Calculations on Cs2NbSbW2O12 (C2/m) with r²SCAN (remark: doubtful: the cell and its end members may not have kept one structure) yield a mixing enthalpy with respect to Imma CsSbWO6 and Imma CsNbWO6 of -3.247 meV/atom.